## Y<sub>4</sub>Cu<sub>4</sub>W<sub>7</sub>O<sub>32</sub>S (P1)
HSE results
net magnetization: 0.00 μ_B/atom

## Pt<sub>7</sub>Li (Fm-3m)
GGA-PBEsol results
rigidity modulus: 93 GPa
elastic modulus (E): 249 GPa